Calculated properties

## ilmenite-type zinc metagermanate
r2SCAN-L results
ΔHf: -1.68 eV atom⁻¹

## monoclinic Ba5SrTe2Se4 in C2/m
r²SCAN results
ΔHf: -2.27 eV atom⁻¹

## monoclinic ordered Zr0.75Ti0.25Se0.5Te1.5 in P2/m
r²SCAN results
remark: doubtful: it includes the strain energy of another functional's geometry
ΔHf: -1.12 eV atom⁻¹

## orthorhombic TiZnNi6 in Cmmm
GGA-PBEsol results
ΔHf: -0.26 eV atom⁻¹

## cubic BeHg3S4 in P-43m
PET-OMat-S (machine-learned potential) results
ΔHf: -0.32 eV atom⁻¹

## trigonal Pt2ZnGa2 in P-3m1
TM results
ΔHf: -0.55 eV atom⁻¹

## trigonal KSnAs in P3m1
HSE results
ΔHf: -0.43 eV atom⁻¹

## cubic Ba4Te3O in Pm-3m
LDA results
remark: doubtful: it includes the strain energy of another functional's geometry
ΔHf: -1.69 eV atom⁻¹

## hexagonal Ti6ZnAs2 in P-62m
GGA-PBEsol results
ΔHf: -0.64 eV atom⁻¹

## Ga3AlSb2P2 in Cmm2
GGA-PBEsol results
ΔHf: -0.21 eV atom⁻¹

## monoclinic PbHgSn2Se4 in C2/m
r²SCAN results
ΔHf: -0.39 eV atom⁻¹

## LaTaO4 in Cmc21
r2SCAN+D3(BJ)-ATM results
remark: doubtful: it includes the strain energy of another functional's geometry
ΔHf: -3.54 eV atom⁻¹